crystal & theory & remark & directionally averaged hole effective mass (harmonic mean) [m_0] \\
\hline
monoclinic K$_2$SnCl$_6$ & PBEsol & doubtful & 2.728 \\